Decohesion at a (111) layer of interstitial nitrogen atoms in elemental silicon (space group Fd3̄m, #227) (N coverage 1.95 atoms nm⁻² or 1 per 4 primitive 1×1 cells, no net cell charge, cleavage through a 2.36 Å interlayer gap) was studied in r2SCAN+rVV10 on r2SCAN geometries (remark: not checked against measurements; may depend on the slab's thickness; less certain, as the guest may lift the face's reconstruction), where its segregation energy per N atom from the bulk to the relaxed fracture surface (negative for an embrittler) equals -1.51 eV, its change in relaxed work of separation ΔW_sep/W_sep,0 relative to the pure crystal equals -14.3 % and its energy per unit cross-sectional area to cleave into two relaxed surfaces equals 2.83 J/m².